| formula | symmetry | functional | E_f [eV/atom] |
|---|---|---|---|
| CdHg3S3Se | R3m | PET-OMAD-S (machine-learned potential) | -0.3 |